First-principles data

Task: estimate the r²SCAN result for a dilute Si solute in Ta2GaN (P6_3/mmc).
Answer: solution energy of Si on the N site 3.00 eV, enthalpy of solution of Si substituting for N at the solubility limit 3.99 eV and relaxation volume of Si on the N site 13.5 Å³